C (#227) (stretched along [100] with all other stress components relaxed to a constant 8 GPa hydrostatic pressure, stress and strain in excess of their hydrostatic values) was studied in GGA-PBEsol, where its true tensile stress (at 1% tensile strain) equals 10.6 GPa, its true tensile stress (at 2.5% tensile strain) equals 26.3 GPa, its true tensile stress (at 5% tensile strain) equals 51.7 GPa, its true tensile stress (at 7.5% tensile strain) equals 75.8 GPa, its true tensile stress (at 10% tensile strain) equals 98.4 GPa and its true tensile stress (at 12.5% tensile strain) equals 119.6 GPa. Si (#227) (uniaxial strain ⊥ (100), zero transverse strain) was studied in r²SCAN, where its true tensile stress (at 18% tensile strain) equals 24.1 GPa, its true tensile stress (at 21% tensile strain) equals 26.6 GPa, its true tensile stress (at 24% tensile strain) equals 28.4 GPa, its true tensile stress (at 27% tensile strain) equals 29.5 GPa, its true tensile stress (at 30% tensile strain) equals 30.0 GPa and its true tensile stress (at 33% tensile strain) equals 30.0 GPa. PtAl2 (#225) (C1 (fluorite) structure, fully relaxed tensile deformation in the [111] direction) was studied in RPBE, where its true tensile stress (at 15% tensile strain) equals 11.9 GPa. Within RPBE, ordered Sc-for-In substitution (1 per 8 In sites) in InP (#216) (neutral In7ScP8 supercell, space group F-43m, uniaxial tension along [111], all other stress components relaxed) is found to have a true tensile stress (at 15% tensile strain) of 9.12 GPa, a true tensile stress (at 16.2% tensile strain) of 9.09 GPa and a true tensile stress (at 17.5% tensile strain) of 8.70 GPa. GaAs (#216) (under [221] uniaxial tensile stress) was studied in RPBE, where its true tensile stress (at 15% tensile strain) equals 9.71 GPa, its true tensile stress (at 15.8% tensile strain) equals 9.74 GPa, its true tensile stress (at 17.5% tensile strain) equals 9.59 GPa and its true tensile stress (at 20% tensile strain) equals 8.60 GPa. Ordered Al-for-Ga substitution (1 per 2 Ga sites) in GaN (#186) (hexagonal wurtzite, P3m1-symmetric GaAlN2 cell with no net charge, containing pure Al (0001) atomic layers, stretched along [0001], free of lateral and shear stress) was studied in r²SCAN, where its true tensile stress (at 15% tensile strain) equals 38.1 GPa, its true tensile stress (at 16.2% tensile strain) equals 37.4 GPa and its true tensile stress (at 17.5% tensile strain) equals 34.5 GPa. Within RPBE, Al2O3 (#167) (corundum phase, strained along the (10-10) normal, zero transverse strain) is found to have a true tensile stress (at 1.2% tensile strain) of 4.92 GPa, a true tensile stress (at 3% tensile strain) of 11.6 GPa, a true tensile stress (at 6% tensile strain) of 20.8 GPa, a true tensile stress (at 9% tensile strain) of 27.2 GPa, a true tensile stress (at 12% tensile strain) of 30.0 GPa and a true tensile stress (at 13.5% tensile strain) of 29.7 GPa. Within GGA-PBEsol, RuAl (#221) (under [110] uniaxial tensile stress) (remark: past the first instability in r2SCAN) is found to have a true tensile stress (at 17.5% tensile strain) of 34.2 GPa, a true tensile stress (at 20% tensile strain) of 36.1 GPa, a true tensile stress (at 22.5% tensile strain) of 37.4 GPa, a true tensile stress (at 25% tensile strain) of 38.0 GPa, a true tensile stress (at 27.5% tensile strain) of 38.1 GPa and a true tensile stress (at 30% tensile strain) of 37.8 GPa. Ir (#225) (stretched along [111] with all other stress components relaxed to a constant 8 GPa hydrostatic pressure, stress and strain in excess of their hydrostatic values) was studied in GGA-PBEsol, where its true tensile stress (at 1% tensile strain) equals 7.17 GPa, its true tensile stress (at 2.5% tensile strain) equals 17.0 GPa, its true tensile stress (at 5% tensile strain) equals 30.9 GPa and its true tensile stress (at 7.5% tensile strain) equals 42.0 GPa. Within r²SCAN, Ta (#229) (stretched along [111] with all other stress components relaxed to a constant 8 GPa hydrostatic pressure, stress and strain in excess of their hydrostatic values) is found to have a true tensile stress (at 1% tensile strain) of 2.20 GPa, a true tensile stress (at 2.5% tensile strain) of 5.46 GPa, a true tensile stress (at 5% tensile strain) of 10.3 GPa, a true tensile stress (at 7.5% tensile strain) of 13.2 GPa, a true tensile stress (at 8.8% tensile strain) of 13.4 GPa and a true tensile stress (at 10% tensile strain) of 13.6 GPa. Within r²SCAN, MoSi2 (#139) (C11b phase, tensile loading in the [001] direction at a fixed hydrostatic pressure of −2 GPa, remaining stresses relaxed, stress and strain measured from the hydrostatically loaded crystal) (remark: past the first instability in r2SCAN) is found to have a true tensile stress (at 10% tensile strain) of 30.8 GPa, a true tensile stress (at 12.5% tensile strain) of 33.7 GPa, a true tensile stress (at 15% tensile strain) of 35.5 GPa, a true tensile stress (at 17.5% tensile strain) of 36.1 GPa, a true tensile stress (at 20% tensile strain) of 35.6 GPa and a true tensile stress (at 22.5% tensile strain) of 33.9 GPa. Within r²SCAN, TiN (#225) (stretched along [100] with all other stress components relaxed to a constant 4 GPa hydrostatic pressure, stress and strain in excess of their hydrostatic values) (remark: past the first instability in r2SCAN) is found to have a true tensile stress (at 10% tensile strain) of 34.6 GPa, a true tensile stress (at 12.5% tensile strain) of 36.8 GPa, a true tensile stress (at 15% tensile strain) of 37.3 GPa, a true tensile stress (at 17.5% tensile strain) of 36.7 GPa and a true tensile stress (at 20% tensile strain) of 35.4 GPa. TaN (#187) (WC prototype, tensile loading in the [2-1-10] direction at fixed hydrostatic pressure P = 8 GPa, other stresses relaxed, stress and strain referenced to equilibrium at P) was studied in GGA-PBEsol, where its true tensile stress (at 15% tensile strain) equals 60.1 GPa, its true tensile stress (at 17.5% tensile strain) equals 64.7 GPa, its true tensile stress (at 20% tensile strain) equals 67.5 GPa, its true tensile stress (at 22.5% tensile strain) equals 68.4 GPa, its true tensile stress (at 23.7% tensile strain) equals 68.5 GPa and its true tensile stress (at 25% tensile strain) equals 68.4 GPa. Within GGA-PBEsol, Ru (#194) (stretched along [2-1-10] with all other stress components relaxed to a constant 4 GPa hydrostatic pressure, stress and strain in excess of their hydrostatic values) is found to have a true tensile stress (at 13.8% tensile strain) of 33.1 GPa and a true tensile stress (at 15% tensile strain) of 31.2 GPa. CoSi2 (#225) (C1 (fluorite) structure, fully relaxed tensile deformation in the [210] direction) was studied in r²SCAN, where its true tensile stress (at 1% tensile strain) equals 1.80 GPa, its true tensile stress (at 2.5% tensile strain) equals 4.43 GPa, its true tensile stress (at 5% tensile strain) equals 8.51 GPa, its true tensile stress (at 7.5% tensile strain) equals 12.1 GPa and its true tensile stress (at 10% tensile strain) equals 15.3 GPa. InAs (#216) (under [110] uniaxial tensile stress) was studied in r²SCAN, where its true tensile stress (at 15% tensile strain) equals 7.97 GPa, its true tensile stress (at 17.5% tensile strain) equals 8.62 GPa, its true tensile stress (at 20% tensile strain) equals 9.10 GPa, its true tensile stress (at 22.5% tensile strain) equals 9.32 GPa, its true tensile stress (at 25% tensile strain) equals 9.26 GPa and its true tensile stress (at 27.5% tensile strain) equals 8.67 GPa.